| crystal | space group | theory | quadrupole coupling size (O) [MHz] | highest NQR line (O) [MHz] |
|---|---|---|---|---|
| Tl3HoAs2O6 | P-3m1 | DFT (r2SCAN) | 5.35 | 1.60 |